Computed values

Within r2SCAN+D4, Bi2CdS2Se2 [R-3m] is found to have a formation energy of -0.53 eV per atom.